With PBEsol + harmonic transition-state theory on rescaled r2SCAN geometries and vibrations, we obtain for interstitial H diffusion in Re (space group No. 194) (without tunneling correction, fastest diffusion direction [001]) (remark: the same calculation in r2SCAN missed its lab check on activation energies) a log10 of the diffusivity in m²/s (100 °C) of -14.7, a log10 of the diffusivity in m²/s (400 °C) of -10.9, a log10 of the diffusivity in m²/s (800 °C) of -9.2, an activation energy of diffusion (Arrhenius slope at 400 °C) of 0.61 eV and a log10 of the diffusion prefactor D0 in m²/s (400 °C) of -6.3.
With HSE06 on r2SCAN geometries, we obtain for an O atom (bonded to 1 In and 2 Ga at 1.82 to 2.09 Å) in amorphous InGaZnO4 cooled from the melt at 3 K/ps (pristine, quenched model 4) (remark: such values missed their lab check; a learned potential made the glass) a quadrupole coupling C_Q of ¹⁷O of 5.97 MHz.
Calculations on the cleavage of the Si–N bond of the silicon nitride cluster model SiF3-NH2 by H3PO4 in aqueous solution (plus 3 explicit H2O, etchant conc. 1 M, proceeding associatively) with r2SCAN-D4/SMD//B3LYP-D4 (remark: this method missed its lab check; the change with temperature is unreliable; another path, with a much lower barrier, may be taken instead; ωB97M-V's Si-N barriers are far below those from measured etch rates) yield a log10 of the Eyring rate per bond in s⁻¹ (80 °C, 1 mol/L of etchant) of 3.2 and a log10 of the Eyring rate per bond in s⁻¹ (160 °C, 1 mol/L of etchant) of 5.0.
Calculations on an isolated neutral Zn–Sb atom pair (lowest potential curve found, separated-atom asymptote set to zero) with scalar-relativistic Hartree-Fock (remark: not checked against measurements) yield an interaction energy (0.3 Å apart) of 9384.5 eV, an interaction energy (0.35 Å apart) of 6299.5 eV, an interaction energy (0.4 Å apart) of 4432.6 eV, an interaction energy (0.45 Å apart) of 3157.9 eV, an interaction energy (0.5 Å apart) of 2246.2 eV and an interaction energy (0.6 Å apart) of 1219.5 eV.
With PBEsol on HSE06 geometries, we obtain for the F-vacancy pair (F_C–V_C) in 4H-SiC (space group No. 186) (4H polytype, charge 0, spin 1/2, on the quasi-cubic site of C and the quasi-cubic site of C, about C1 symmetry, nucleus: Si with 4 C at 1.87 to 1.89 Å, 2.9 Å from the atom with the most spin) (remark: the isotropic part lacks core polarization) an isotropic ²⁹Si hyperfine coupling a of -31.7 MHz and an axial ²⁹Si hyperfine coupling b (A∥ = a + 2b) of -1.53 MHz.
Calculations on Si-for-Hf substitution in the TaN(001)/a-HfO2/TaN(001) stack (excess O: 4.8 nm⁻²) (interface #1, 3.0 Å from the electrode's outermost atomic layer, first shell of 1 N and 6 O, 8.0×10¹³/cm²) with PBEsol (remark: one site in one model; includes a wider rearrangement of the stack; another form of the defect shifts it differently; only its sign was checked against measurements) yield a shift of the electron barrier (positive if the effective work function rises) of -0.10 eV.
Calculations on Fe on the Si site (Fe_Si) in alpha-quartz SiO2 (charge -1, spin 5/2, about C2 symmetry, nucleus: Si with 4 O at 1.58 to 1.63 Å, 3.14 Å from the atom with the most spin, mean of 2 alike) with PBEsol on HSE06 geometries yield a net spin on the atom (in its Voronoi cell) of 0.019 electrons.
Calculations on wurtzite AlN:Zn (18.8% of cation sites) with compensating N vacancies (6.25% of N sites) (zero external stress, single Al39Zn9N45 SQS cell, lowest-lying free (unconstrained) switching path found, 48-f.u. cell) with r2SCAN+rVV10 (remark: not checked against measurements) yield a switching barrier of 76.4 meV per formula unit.
Calculations on the reaction MoCl5 → MoCl4* + Cl* at a full inhibitor layer of benzotriazole (bound by benzotriazole + OH* → C6H4N3* + H2O; 3.6 per nm²), less one molecule per cell, on a-Al2O3 slab with 7.2 surface OH per nm² (10 Pa gas pressure, 1.11 nm² cell) with transition-state theory on HSE06-D3(BJ)//r2SCAN+rVV10 (remark: not checked against measurements; an unconfirmed saddle; one patch of a glass that a learned potential made; the slab has a lower form; with estimated vibrations) yield a Arrhenius activation energy of the reaction from the adsorbed state (400 °C) of 0.93 eV, a log10 of the rate constant of the reaction from the adsorbed state in s⁻¹ (400 °C) of 6.3 and a log10 of the forward rate per site in s⁻¹, ignoring the reverse reaction (400 °C) of 2.6.
With PBE0-D3(BJ), we obtain for the gas-phase reaction SeH(NH2) → SeH + NH2 (remark: not checked against measurements) a bond dissociation enthalpy at 298 K of 234.0 kJ/mol and a reaction entropy at 298 K and 1 bar of 140 J/(mol K).
With B3LYP-D4/C-PCM, we obtain for the third intermediate in the aqueous cleavage of the Si-O bond of SiF3-OSiH3 (a cluster model of SiO2) by water (helped by NH4⁺) (3 further explicit waters, etchant at 1 mol/L, associative path; at this point: adduct) a Si-O distance (bond to the leaving group) of 1.882 Å.
Calculations on atomic I adsorbed on N-terminated ε-TaN(10-11) with RPBE//rev-vdW-DF2 (remark: the same calculation in rev-vdW-DF2 missed its lab check on binding energies) yield a harmonic free energy of adsorption at 10 Pa (200 °C) of -2.21 eV, a harmonic free energy of adsorption at 10 Pa (300 °C) of -2.00 eV and a harmonic free energy of adsorption at 10 Pa (400 °C) of -1.80 eV.
With r2SCAN+rVV10, we obtain for the ligand transfer F* + GaCl3 → Cl* + GaFCl2, which hands Cl to a top Zr atom (originally bonded to 5 F and 3 O) on fluorinated monoclinic ZrO2(-111), with 18.0 F per nm² (1.33 nm² cell) (remark: other bonds change too; the starting site has a lower form; the surface is metastable, as it has a lower form) a length of the new Cl-Zr bond in the product of 2.36 Å.
Calculations on polar orthorhombic (Pca21) ZrO2 with Ga on 6.25% of the cation sites and compensating vacancies on 1.56% of the O sites (stress-free, one quasi-random Zr30Ga2O63 cell) with r2SCAN+rVV10 yield an effective coordination number of Ga of 4.9, a mean bond length of Ga of 1.956 Å, an effective coordination number of Zr of 6.6, a mean bond length of Zr of 2.139 Å, an effective coordination number of O of 3.3 and a mean bond length of O of 2.127 Å.
Calculations on Cu on Si's site in diamond cubic Si (space group Fd-3m) (charge 0, spin 1/2, about Cs symmetry, nucleus: Si with 3 Si at 2.32 to 2.39 Å and 1 Cu at 2.33 Å, 3.67 Å from the atom with the most spin) with DD-PBE0 on HSE06 geometries (remark: not the lowest state that a search found; not HSE06's ground state; may be spin-contaminated; sensitive to the k-mesh; rough, as it's sensitive to the k-mesh; the isotropic part lacks core polarization) yield an isotropic ²⁹Si hyperfine coupling a of 43.5 MHz and an axial ²⁹Si hyperfine coupling b (A∥ = a + 2b) of 8.52 MHz.
Calculations on P at the coincidence interface of Mo(110) with N-terminated TiN(111) (most stable site, one solute atom per 0.98 nm², matched at 14:13 surface cells, rotated by 0.8°, TiN strained by 0.2% and -2.7%) with r²SCAN (remark: an idealized interface, with no sites tried inside the TiN) yield a shortest P-Mo distance from the solute of 2.57 Å, a Bader charge of the P solute of -1.04 e and a Voronoi volume of the P solute of 15.5 Å³.